{"compound": "Ba2MnGaS5", "space_group": "Cmc21", "method": "r2SCAN+rVV10", "electron effective mass along the b axis [m_0]": 0.68, "electron effective mass along a [m_0]": 7.2}
{"compound": "PbH2F6", "space_group": "C2/c, no. 15", "method": "r2SCAN+rVV10", "me* at 24° from c [m_0]": 0.64, "electron effective mass along the b axis [m_0]": 0.83, "effective electron mass at 14° to the [101] direction [m_0]": 0.92}
{"compound": "MnNpSe4", "space_group": "P2/m, no. 10", "method": "r2SCAN+rVV10", "effective mass mn* for electrons 13° away from the a axis [m_0]": 0.34, "electron effective mass along the b axis [m_0]": 0.75, "conduction-band effective mass at 13° from the normal to the (001) plane [m_0]": 0.90}
{"compound": "La2ZnTiO6", "space_group": "R-3, no. 148", "method": "DFT (r2SCAN)", "ab-plane effective electron mass [m_0]": 6.3, "effective mass of electrons along the crystallographic c axis [m_0]": 5.3}
{"compound": "KCu2Sc3Se6", "space_group": "C2/m, no. 12", "method": "DFT (r2SCAN)", "effective mass mn* for electrons 3° away from the a axis [m_0]": 0.49, "electron effective mass along the b axis [m_0]": 0.97, "conduction-band effective mass at 3° from the normal to the (001) plane [m_0]": 6.6}
{"compound": "CaPbMo2O8", "space_group": "P-3m1", "method": "DFT (r2SCAN)", "ab-plane effective electron mass [m_0]": 1.2, "effective mass of electrons along the crystallographic c axis [m_0]": 16}
{"compound": "K3Ag2HP4O14", "space_group": "P-1, no. 2", "method": "DFT (r2SCAN)", "electron effective mass along a [m_0]": 1.1}
{"compound": "C6H14N4S2", "space_group": "P-1, no. 2", "method": "r2SCAN+rVV10", "effective electron mass at 6° to the [101] direction [m_0]": 4.8, "effective electron mass at 19° to the [1−10] direction [m_0]": 11, "effective electron mass at 12° to the [11−1] direction [m_0]": 17}
{"compound": "Nb2S9", "space_group": "P-1", "method": "r2SCAN+rVV10", "effective mass mn* for electrons 10° away from the a axis [m_0]": 1.1, "me* at 11° from c [m_0]": 2.6, "electron effective mass at 8° from the normal to the ac plane [m_0]": 5.3}
{"compound": "CaGa2As2", "space_group": "R-3m", "method": "DFT (r2SCAN)", "ab-plane effective electron mass [m_0]": 0.25, "effective mass of electrons along the crystallographic c axis [m_0]": 0.20}
{"compound": "La4Mn3TiO12", "space_group": "P-1, no. 2", "method": "r2SCAN+U", "effective electron mass at 8° to the [110] direction [m_0]": 0.52, "conduction-band effective mass at 9° from the normal to the (001) plane [m_0]": 1.2, "effective electron mass at 8° to the [1−10] direction [m_0]": 1.6}
{"compound": "ThTi2O6", "space_group": "C2/c, no. 15", "method": "DFT (r2SCAN)", "me* at 17° from c [m_0]": 2.8, "effective mass of conduction electrons along a direction inclined 17° to the reciprocal lattice vector a* [m_0]": 8.2, "electron effective mass along the b axis [m_0]": 9.1}
{"compound": "Cs2YbMgBi2", "space_group": "P-4m2, no. 115", "method": "r2SCAN+rVV10", "ab-plane effective electron mass [m_0]": 0.37, "effective mass of electrons along the crystallographic c axis [m_0]": 0.64}
{"compound": "Na3Sc3RhO8", "space_group": "R-3m", "method": "DFT (r2SCAN)", "ab-plane effective electron mass [m_0]": 2.4}
{"compound": "MgV2Rh3Sb3", "space_group": "Cc, no. 9", "method": "DFT (r2SCAN)", "conduction-band effective mass at 17° from the normal to the (001) plane [m_0]": 1.0, "electron effective mass along the b axis [m_0]": 1.1, "effective mass mn* for electrons 17° away from the a axis [m_0]": 2.0}
{"compound": "Ba2PmInS5", "space_group": "Cmc21, no. 36", "method": "r2SCAN+rVV10", "electron effective mass along a [m_0]": 0.22, "effective mass of electrons along the crystallographic c axis [m_0]": 0.39, "electron effective mass along the b axis [m_0]": 0.66}
{"compound": "FeV2O6", "space_group": "C2/m", "method": "r2SCAN+U", "electron effective mass along the b axis [m_0]": 2.6, "electron effective mass along a [m_0]": 8.3}
{"compound": "BaCa2In6O12", "space_group": "P-6", "method": "DFT (r2SCAN)", "ab-plane effective electron mass [m_0]": 0.29, "effective mass of electrons along the crystallographic c axis [m_0]": 0.26}
{"compound": "K3Y(PO4)2", "space_group": "P-3m1, no. 164", "method": "DFT (r2SCAN)", "ab-plane effective electron mass [m_0]": 0.52, "effective mass of electrons along the crystallographic c axis [m_0]": 0.50}
{"compound": "CaPaNb2O8", "space_group": "I-4", "method": "DFT (r2SCAN)", "ab-plane effective electron mass [m_0]": 5.7, "effective mass of electrons along the crystallographic c axis [m_0]": 48}
{"compound": "CuMg9O10", "space_group": "C2/m", "method": "DFT (r2SCAN)", "electron effective mass along the b axis [m_0]": 8.8}
{"compound": "NdTm3S6", "space_group": "P21/m", "method": "DFT (r2SCAN)", "electron effective mass along the b axis [m_0]": 0.40, "conduction-band effective mass at 17° from the normal to the (001) plane [m_0]": 0.89, "effective mass mn* for electrons 17° away from the a axis [m_0]": 1.4}
{"compound": "CaAgTi(PO4)3", "space_group": "R3c", "method": "DFT (r2SCAN)", "ab-plane effective electron mass [m_0]": 3.0, "effective mass of electrons along the crystallographic c axis [m_0]": 2.9}
{"compound": "TiF3", "space_group": "C2/c, no. 15", "method": "r2SCAN+U", "effective mass of electrons along the crystallographic c axis [m_0]": 1.6, "electron effective mass along the b axis [m_0]": 1.9, "electron effective mass perpendicular to the bc plane [m_0]": 27}
{"compound": "AuGaSe2", "space_group": "Cc, no. 9", "method": "r2SCAN+rVV10", "effective mass of conduction electrons along a direction inclined 8° to the reciprocal lattice vector a* [m_0]": 0.22, "me* at 8° from c [m_0]": 0.33, "electron effective mass along the b axis [m_0]": 0.34}
{"compound": "CaPbMgO4", "space_group": "Imma", "method": "DFT (r2SCAN)", "electron effective mass along the b axis [m_0]": 0.32, "effective mass of electrons along the crystallographic c axis [m_0]": 0.36, "electron effective mass along a [m_0]": 0.48}
{"compound": "TcF6", "space_group": "Pnma, no. 62", "method": "r2SCAN+rVV10", "electron effective mass along the b axis [m_0]": 7.9, "electron effective mass along a [m_0]": 10, "effective mass of electrons along the crystallographic c axis [m_0]": 10}
{"compound": "Rb2Li2USe4", "space_group": "C2/m, no. 12", "method": "r2SCAN+rVV10", "effective mass mn* for electrons 3° away from the a axis [m_0]": 3.4, "electron effective mass along the b axis [m_0]": 24, "conduction-band effective mass at 3° from the normal to the (001) plane [m_0]": 28}
{"compound": "Cs3PbMn2Br9", "space_group": "P-3m1, no. 164", "method": "r2SCAN+U+rVV10", "ab-plane effective electron mass [m_0]": 0.35, "effective mass of electrons along the crystallographic c axis [m_0]": 0.55}
{"compound": "Ba2Zn2O2TeSe", "space_group": "P3m1", "method": "DFT (r2SCAN)", "ab-plane effective electron mass [m_0]": 0.19, "effective mass of electrons along the crystallographic c axis [m_0]": 1.3}
{"compound": "BaSrSiS4", "space_group": "P21/m, no. 11", "method": "r2SCAN+rVV10", "conduction-band effective mass at 7° from the normal to the (001) plane [m_0]": 0.57, "effective mass mn* for electrons 7° away from the a axis [m_0]": 1.9, "electron effective mass along the b axis [m_0]": 2.1}
{"compound": "LaAgPoS", "space_group": "R-3m, no. 166", "method": "r2SCAN+rVV10", "ab-plane effective electron mass [m_0]": 0.77, "effective mass of electrons along the crystallographic c axis [m_0]": 1.3}